With r2SCAN+rVV10, we obtain for C12H17NO4S (space group P2_1, monoclinic) a field gradient Vzz (N) of -10.8 ×10²¹ V/m², a field gradient's asymmetry (N) of 0.18, a quadrupole coupling size (N) of 5.35 MHz, a highest NQR line (N) of 4.25 MHz, a field gradient Vzz (S) of 4.28 ×10²¹ V/m² and a field gradient's asymmetry (S) of 0.52.

Calculations on KBeCmF6 (space group P2_1/m, monoclinic) with r2SCAN meta-GGA yield a field gradient Vzz (K) of 0.78 ×10²¹ V/m², a field gradient's asymmetry (K) of 0.81, a quadrupole coupling size (K) of 1.13 MHz, a highest NQR line (K) of 0.624 MHz, a field gradient Vzz (Be) of -0.067 ×10²¹ V/m² and a field gradient's asymmetry (Be) of 0.95.